DFT results

Within PBEsol, Mo2Cr4Mn5 (space group R-3m) is found to have a net magnetic moment of 0.00 μB per atom.